## NaSr₂LaTi₄O₁₂ (P4̄2m)
HSE results
volume: 11.6 Å³ per atom